Simulation summary

wurtzite GaN (P63mc), S on N's site, charge +1, no free-carrier scattering, 1e20 defects/cm³, averaged over directions | PBEsol (partly with r²SCAN force constants) + T-matrix and Boltzmann transport (remark: the same calculation in r2SCAN missed its lab check on dopants that give free carriers; the defect's scattering is probably a little low) | reduction of the lattice thermal conductivity at 300 K 33 % | added thermal resistivity at 300 K 2.2 m K/kW